Computed values

Bi2OS2 (150) surface (Cmc21, No. 36), terminated by BiS over Bi, from the bulk band edges; r²SCAN; valence band maximum below the vacuum level: 5.1 eV